rev-vdW-DF2 predicts that InCp adsorbed on bare Cu(111) (adsorbed as the whole molecule, 1.14 per square nanometre) has a shortest In(adsorbate)-Cu(surface) bond length of 2.67 Å. r2SCAN predicts that an O atom (bonded to 2 In and 1 Ga; 3.01 Å from the defect) at an O vacancy holding one H (charge -1; as H on metal; the missing O was bonded to 2 In, 1 Ga and 1 Zn; nearest metals Zn at 1.6 Å, In at 2.0 Å, In at 2.7 Å, Ga at 3.3 Å and Zn at 3.4 Å) in low-density amorphous InGaZnO4 (5.53 g/cm³) (remark: not checked against measurements; a learned potential made the glass; metals trap two of the electrons, and in HSE06 such forms are almost never as stable as charge +1; includes a lasting rearrangement of the glass; without the cell's charged background, about 0.2 eV higher per unit of positive charge; with the core hole its sign may differ) has an O 1s XPS binding energy shift (initial-state approximation) referenced to the mean of all O sites in the defect-free film of 0.02 eV and an initial-state ΔBE(O 1s) vs. the same atom without the defect of 0.13 eV. r2SCAN+rVV10 gives the etch step HF(g) → F (on 1 In) + H (on 1 As) (HF splitting its H-F bond, starting over In and As) on In0.5Ga0.5As(110) (clean surface) (simulation box with 1.46 nm² in-plane area) (remark: the alloy is an ordered stand-in; charges from the smooth valence density) a net atomic charge of the reacting As in the TS from Bader analysis of -0.58 e, a net atomic charge of the reacting In in the TS from Bader analysis of 0.74 e, a net atomic charge of the reacting F in the TS from Bader analysis of -0.75 e and a net atomic charge of the reacting H in the TS from Bader analysis of 0.25 e. PBEsol (partly with r2SCAN force constants) + T-matrix and Boltzmann transport gives In on Hf's site in monoclinic HfO2 [P21/c] (charge -1, no free-carrier scattering, 1e20 defects/cm³) (remark: the same calculation in r2SCAN missed its lab check on dopants that give free carriers; the host's anharmonic force constants fit less well than usual) an average mass-only phonon-defect scattering rate at 1.5 THz of 0.16 ns⁻¹, an average mass-only phonon-defect scattering rate at 2 THz of 0.55 ns⁻¹, an average mass-only phonon-defect scattering rate at 3 THz of 3.9 ns⁻¹, an average mass-only phonon-defect scattering rate at 4 THz of 16 ns⁻¹, an average mass-only phonon-defect scattering rate at 6 THz of 28 ns⁻¹ and an average mass-only phonon-defect scattering rate at 8 THz of 33 ns⁻¹. RPBE//rev-vdW-DF2 predicts that the reaction Rh(EtCp)(chd)(g) + 39/2 O3(g) → Rh(s) + C6H6(g) + 7 CO2(g) + 39/2 O2(g) + 11/2 H2O(g) (chd: 1,3-cyclohexadiene) (remark: this method missed its lab check, putting depositions too far uphill) has a ΔE_rxn (electronic) of -69.22 eV, a free energy of reaction, ΔGr, at 200 °C and a partial pressure of 1 bar for each gas of -77.63 eV, a free energy of reaction, ΔGr, at 300 °C and a partial pressure of 1 bar for each gas of -79.45 eV and a free energy of reaction, ΔGr, at 400 °C and a partial pressure of 1 bar for each gas of -81.22 eV. ωB97X-D3(BJ) predicts that the gas-phase reaction Ru(cymene) + Si(OH)(NH2)3 → RuH(OSi(NH2)3)(cymene) (second reactant: a molecular model of a silanol on nitride; surface modeled: silicon nitride; cymene: p-cymene) has a d(H–O) of the broken bond in the product of 2.43 Å, a Mayer bond order (MBO) of the cleaved H–O bond in the product of 0.00, a r_Ru–H (new bond, product geometry) of 1.60 Å, a MBO(Ru–H) for the new bond in the product of 0.93, a r_Ru–O (new bond, product geometry) of 1.94 Å and a MBO(Ru–O) for the new bond in the product of 0.66. HSE06 predicts that Hf on Si's site next to interstitial H in α-quartz SiO2 [P3221] (net spin 1 μB at charge 0 and 0 μB at charge -1, in a metastable form at charge -1) (remark: one charge is never the lowest (negative U)) has a (-1/0) charge transition level above the VBM of 4.42 eV and a (-1/0) charge transition level below the CBM of 3.40 eV. PBE0-D3(BJ) predicts that gaseous Ti(OMe)4 has a distance from the central Ti to the ligand O atom of 1.792 Å, an IAO atomic charge at the Ti centre of 1.51 e and a QTAIM charge on the central Ti of 2.32 e. HSE06 gives a vacant Si site near the SiO2/4H-SiC interface, SiO2 on both polar faces (in 4H-SiC, 3.8 Å from C-face SiO2/4H-SiC(000-1) interface 2, site coordinated by 4 C) (remark: one site in one model; this method missed its lab check) a fixed-geometry -2 → -3 level above the valence-band edge of 4H-SiC of 3.33 eV, a relaxation energy after the vertical transition from charge -2 to -3 of 0.39 eV, a fixed-geometry -3 → -2 level above the valence-band edge of 4H-SiC of 2.55 eV, a relaxation energy after the vertical transition from charge -3 to -2 of 0.38 eV and a 1D configuration coordinate offset ΔQ, charge states -2/-3 of 1.0 amu^½ Å. scalar-relativistic Hartree-Fock predicts that an isolated Cr⁰–Sb⁰ atom pair (zero of energy at infinitely separated atoms, lowest electronic state obtained) (remark: not checked against measurements) has a two-body interaction energy at 2.2 Å separation of 1.410 eV and a two-body interaction energy at 2.4 Å separation of 0.346 eV. HSE06 ΔSCF gives an O atom (bonded to 2 Si at 1.64 to 1.65 Å with an angle of 141°; 0.3 Å into the Si0.75Ge0.25 from the interface) in a stack of SiO2 on strained Si0.75Ge0.25(001) lattice-matched in plane to Si (remark: atoms' shifts narrowly missed their lab check; one small model of the interface; the alloy is an ordered stand-in; includes this model's interface dipole) an O 1s core-level shift with respect to the mean binding energy in the a-SiO2 interior of -1.36 eV. r2SCAN + transition-state theory predicts that oxygen vacancy (V_O) in amorphous indium gallium zinc oxide with In:Ga:Zn = 3:1:2 (structure 6, 168 atoms per cell) (remark: a learned potential made the glass; not checked against measurements; corrected for the glass's own relaxation; a lower path may be missing) has a base-10 logarithm of the defect diffusivity in cm²/s at 200 °C, Fermi energy at the conduction band edge, with trapping at charge 0 of -15.0. HSE06-D3//r2SCAN+rVV10 predicts that iPrOH adsorbed on Si0.5Ge0.5(100), with OH on each dimer's Si and H on its Ge, on alternate sides of the row (adsorbed as the whole molecule, 0.82 per square nanometre) (remark: not checked against measurements; one random arrangement of the alloy) has an adsorption energy E_ads (negative = exothermic) of -0.78 eV. HSE06 predicts that H_i close to the Ge(001)–GeO2 boundary (Δz = 6.3 Å into Ge from interface 1, 2 Ge bonded in the +1 state, 1 Ge in the -1 state) (remark: one site in one model) has a total spin magnetisation in charge state +1 of 0.00 Bohr magnetons, a closest-neighbor bond length of the H atom, to Ge, charge state +1 of 1.659 Å and a net atomic charge on the H atom from IAO population analysis, charge state +1 of -0.10 e. harmonic transition-state theory on r2SCAN+rVV10//rev-vdW-DF2 gives the elementary step cyclo[C(CH2CH3)(SiCl)CHCHCHCH]_ads → cyclo[C(CH2CH3)(Si)CHCHCHCH]_ads + Cl_ads at the Si-terminated CoSi2(111) surface (remark: the same calculation in rev-vdW-DF2 missed its lab check on barriers; the saddle has no imaginary mode on a rigid slab; a lower path, on which other bonds change too, may exist; the barrier may be too low, as DFT didn't follow the whole path) a log10 of the rate constant of the forward reaction in s⁻¹ at 200 °C of 2.1, a log10 of the rate constant of the forward reaction in s⁻¹ at 300 °C of 4.0, a log10 of the rate constant of the forward reaction in s⁻¹ at 400 °C of 5.3 and a log10(k_rev/s⁻¹) at 300 °C, per site at unit coverages of 1.5. non-spin-polarized r2SCAN+rVV10//rev-vdW-DF2 in VASP gives the reaction Ru(dmbd)* + O* → Ru(CH3C(CH)C(CH2)CH3)* + OH* on Ru(10-11) (dmbd: 2,3-dimethylbutadiene) (remark: the same calculation in rev-vdW-DF2 missed its lab check; these minima needn't be the lowest) a forward activation energy from the local minimum immediately preceding the transition state of 1.176 eV and a reverse barrier from the local minimum just after the transition state of 0.419 eV. HSE06 gives a complex of O on the N site and a N-site vacancy in sinoite (disilicon dinitride oxide) (charge -1, spin 1/2, about C1 symmetry, nucleus: Si with 1 O at 1.70 Å, 1 N at 1.88 Å and 2 Si at 2.25 to 2.36 Å, with the most spin) (remark: the isotropic part lacks core polarization) an isotropic hyperfine constant a(²⁹Si) of -462 MHz and a silicon-29 dipolar hyperfine coupling constant (A∥ − A_iso)/2 of -24.7 MHz. r2SCAN+rVV10 gives a (100)-oriented freestanding β-Ga2O3 (C2/m) film 6 cation layers thick (indexed with a = 12.2 Å, b = 3.0 Å, c = 5.8 Å, (2×1) slab, each surface with 1 adsorbed H2O per 35 Å²) (remark: not checked against measurements) a percent change in the distance between cation planes 1 and 2 with respect to the bulk (counting inward from each surface and averaging the two) of 0.0 %, a percent change in the distance between cation planes 2 and 3 with respect to the bulk (counting inward from each surface and averaging the two) of -0.8 % and a percent change in the distance between cation planes 3 and 4 with respect to the bulk (counting inward from each surface and averaging the two) of 0.0 %. collision theory for hard spheres 5 Å across predicts that the gas-phase abstraction GeH4 + Cl → GeH3 + HCl (remark: not checked against measurements; no saddle was found, and the real rate may be far lower) has a log10 of an upper bound on the high-pressure-limit rate coefficient in cm³ molecule⁻¹ s⁻¹ at 100 °C of -9.3, a log10 of an upper bound on the high-pressure-limit rate coefficient in cm³ molecule⁻¹ s⁻¹ at 200 °C of -9.3, a log10 of an upper bound on the high-pressure-limit rate coefficient in cm³ molecule⁻¹ s⁻¹ at 300 °C of -9.3 and a log10 of an upper bound on the high-pressure-limit rate coefficient in cm³ molecule⁻¹ s⁻¹ at 400 °C of -9.2. r2SCAN+rVV10 gives the reaction [C2H2N3]H* + MoCl5 → [C2H2N3]MoCl4* + HCl at a full inhibitor layer of 1,2,4-triazole (bound by triazole + OH* → C2H2N3* + H2O; 2.7 per nm²) on a-Al2O3 (7.2 OH/nm²) (1.11 nm² of surface per supercell) (remark: one patch of a glass that a learned potential made; the slab has a lower form) a reacting H-Cl distance at the transition state of 1.51 Å, a reacting Mo-N distance at the transition state of 2.34 Å, a reacting N-H distance at the transition state of 1.41 Å and a reacting Mo-Cl distance at the transition state of 2.59 Å. B2GP-PLYP-D3(BJ)//ωB97X-D3(BJ) predicts that the gas-phase dissociative ionization e⁻ + GeEt2 → GeEt + C2H5⁺ + 2 e⁻ (remark: not checked against measurements) has a thermochemical threshold at 0 K of 10.61 eV. r2SCAN+rVV10//rev-vdW-DF2 gives a (2 0 1) slab of orthorhombic titanium monosilicide (TiSi) [Pnma, No. 62] (outer planes as cut: TiSi/Si/Si/TiSi at depths of 0.0/0.6/0.9/1.5 Å, axes: 6.5 × 3.6 × 5.0 Å) (remark: not checked against measurements) a work function Φ of 4.1 eV. PBE0-D3(BJ)//ωB97X-D3(BJ) predicts that the gas-phase DEA channel Co(SiCl3)(CO) + e⁻ → Co(CO)⁻ + SiCl3 (remark: not checked against measurements) has a thermochemical threshold at 0 K of 2.20 eV. r2SCAN+rVV10 gives a free-standing (111) slab of polar orthorhombic (Pca21) Hf0.5Zr0.5O2 with 5 cation layers (polar c axis, layer-by-layer Hf/Zr ordering, 2 adsorbed H2O per face per 45 Å² surface unit cell) (remark: not checked against measurements; includes the effect of the field from its faces' net charge) an excess stress per surface in the direction of the 7.14 Å cell edge (positive values tensile) of -0.63 N/m, a surface excess stress per side of the slab, at right angles to the 7.14 Å cell axis (negative if compressive) of 0.20 N/m and an absolute off-diagonal in-plane component of the excess stress tensor per face, with one axis along the 7.14 Å cell edge of 0.38 N/m.